According to DFT (PBEsol), MgLa2CBi in P4/mmm (remark: doubtful) has a density of states within about 0.4 eV of the Fermi level of 0.499 states/eV per atom.
At the DFT (PBEsol) level, the (010) surface of Rh2B in Pnma (3.8 Å film) shows a surface energy of 2.15 J/m2.
According to HSE06 hybrid DFT, a (100) slab of Ru2CoAl3 intermetallic in P4/nmm, no. 129 (6.2 Å thick layer) has a computed band gap of 0.00 eV.
According to r2SCAN meta-GGA, a (0001) slab of Pd2Sn3 intermetallic in P63/mmc, no. 194 (6.5 Å thick layer) has a mean distance to the nearest neighbour of 2.699 Å.
According to DFT (PBEsol), a (110) slab of gold silver antimonide (AuAgSb) in F-43m, no. 216 (13.6 Å thick layer) has a surface energy of 0.61 J/m2.
According to HSE06 hybrid DFT, a (110) slab of Ti5RuFe4 intermetallic in P4/mmm, no. 123 (4.2 Å thick layer) (remark: doubtful: it includes the strain energy of another functional's geometry) has a surface energy of 3.15 J/m2.
According to r2SCAN meta-GGA, a neutral In-site vacancy (V_In) (site 2 of 3) in indium gallium nitride (In2GaN3) in P-4m2, no. 115 (48-site supercell) has a mean outward shift of the defect site's first shell of neighbours of 0.187 Å and a largest shift of a host atom of 0.221 Å.
At the r2SCAN meta-GGA level, Cu8Sn3 in C2/m shows a mean distance from Cu to its 12 nearest neighbours of 2.731 Å.
According to DFT (PBEsol), TiNb3CN3 in Pm-3m, no. 221 has a density of states within about 0.4 eV of the Fermi level of 0.452 states/eV per atom.
At the r2SCAN+rVV10 level, a (100) slab of La2Ir2Ni intermetallic in Immm, no. 71 (6.4 Å thick layer) shows a work function of 3.04 eV.
According to r2SCAN+SOC, a (010) slab of Hf3Ti2In intermetallic in Cmmm, no. 65 (19.8 Å thick layer) has a work function of 4.02 eV.
According to WC, a (11-20) slab of Sr2AgO2Br in R-3m, no. 166 (6.0 Å thick layer) has an electron affinity of 1.36 eV.
At the r2SCAN+rVV10 level, a neutral N interstitial in Ti3Rh2NiGaAl2 in Amm2 (27-atom cell, from the pure elements) shows a defect formation energy of -0.42 eV.
At the vdW-DF-C09 level, a neutral S-site vacancy (V_S) (next to 1 Cd and 3 Zn) in Cd4Zn2S3Se3 in Cm, no. 8 (36-site supercell) shows a computed widest gap near the Fermi level of 1.298 eV and a computed gap between filled and empty levels of 1.298 eV.
According to r2SCAN meta-GGA, a neutral Zr vacancy in ZrTi2Al5 in C2/m (32-atom cell) has a density of states within about 0.4 eV of the Fermi level of 0.513 states/eV per atom.
According to r2SCAN meta-GGA, a neutral Y interstitial in Y8CN3 in R-3m (48-atom cell, from the pure elements) has a defect formation energy of 3.99 eV.
At the DFT (PBEsol) level, a (001) slab of Ti3Nb2C2N3 in I4/mmm, no. 139 (10.8 Å thick layer) shows a surface energy of 2.05 J/m2.
According to r2SCAN meta-GGA, neutral antisite Ni on the vanadium sublattice (Ni_V) in VNiGa intermetallic in I4mm, no. 107 (pure-element reservoirs, 27-atom supercell) has a defect formation energy of 0.58 eV.
According to r2SCAN meta-GGA, Co substituting for Ni (site 1 of 2) in CsNiF3 in R3m (1 in 6) has a lattice constant a of 6.138 Å, a lattice constant c of 22.26 Å, a mean distance from the doped site to its 6 nearest neighbours of 2.040 Å and a change in volume per atom of 0.279 %.
According to HSE06 hybrid DFT, a sheet of CrClBr2 in C2/m, no. 12 (1 monolayer) has a largest spin moment on one atom of 2.821 μB.
According to HSE06 hybrid DFT, B on the C site (B_C) in V4SnC2Se in P-6m2, no. 187 (1 out of 8) has a density of states within about 0.4 eV of the Fermi level of 0.381 states/eV per atom.
At the WC level, Hf3Ti4N7 in I4mm (remark: doubtful: it includes the strain energy of another functional's geometry) shows an energy of formation of -2.16 eV/atom.
According to HSE06+D3(BJ), neutral antisite Ga on the In sublattice (Ga_In) (next to 1 In and 3 Se) in indium gallium selenide (In2GaSe3) in C2/m, no. 12 (36-site supercell) has a computed widest gap near the Fermi level of 1.684 eV and a computed gap between filled and empty levels of 1.684 eV.
According to SCAN+rVV10, In on the Al site (In_Al) (site 6 of 10) in AgAl5 intermetallic in P3m1, no. 156 (1 out of 40) has a density of states within about 0.4 eV of the Fermi level of 0.360 states/eV per atom.